Computed values

Calculations on Zr$_2$Ru (P-3m1, #164) with PET-MAD-S 1.6 (machine-learned potential) yield a lowest optical phonon at the zone centre (negative if imaginary) of 121.2 cm⁻¹.

With DFT-PBEsol, we obtain for TiNi$_3$In$_2$ (P4/mmm, #123) a bulk modulus of 146 GPa.

Calculations on AlB3N4 (P-4m2) (at 3 GPa) with HSE06+BSE yield a refractive index at 589 nm with excitons of 2.156.

Calculations on titanite-type CaGe2O5 (C2/c) (+1% biaxial strain in the (001) plane) with DFT-HSE06 yield a calculated band gap of 4.51 eV.

With DFT-PBEsol, we obtain for MgZnSe$_2$ (P3m1, #156) (at 4.5 GPa) a volume of 22.6 Å³/atom.

Calculations on Sc$_4$RhIn (P4/mmm, #123) with r2SCAN+SOC (remark: doubtful) yield a net magnetic moment of 0.00 μB/atom.

Calculations on Cs2La2SSe3 (P3m1) with LDA (VWN) yield a hole mass (harmonic mean over directions) of 0.858 m_e.

Calculations on ZrTi$_2$N (Cmmm, #65) (on the lattice of ZrTi2O) with DFT-PBEsol yield an electron-phonon coupling constant λ of 0.200 and an electrons' mean free path at 300 K of 11.68 nm.

With DFT-PBEsol, we obtain for AuCd$_2$Ga (R3m, #160) (on the lattice of AuIn2Ga) a calculated band gap of 0.00 eV.

With TASK, we obtain for HfSi3C4 (P-4m2) (remark: doubtful) a hole mass (harmonic mean over directions) of 0.669 m_e.

With DFT-PBEsol, we obtain for cubic perovskite CsYbCl3 (Pm-3m) (+2.4% uniaxial strain along [110]) (remark: doubtful) a mean electronic relative permittivity of 2.900 and a long-wavelength refractive index (mean over directions) of 1.703.

Calculations on RbCd$_5$ (P6/mmm, #191) (on the lattice of RbAu5) with DFT-r2SCAN yield a phonon-limited resistivity at 300 K of 21.8 μΩ cm.

Calculations on Hf$_2$SnSe$_4$Te$_2$ (P3m1, #156) with DFT (LDA) (remark: doubtful: it includes the strain energy of another functional's geometry) yield a formation energy of -0.83 eV/atom.

Calculations on AgTlS (P-6m2, #187) with N12 yield a bulk modulus of 42 GPa.

With DFT-r2SCAN, we obtain for LiAlI$_4$ (I-4, #82) a mean electron effective mass of 0.91 m_e.

With DFT-PBEsol, we obtain for Hf3TaP4 (P3m1) a formation energy of -1.21 eV/atom.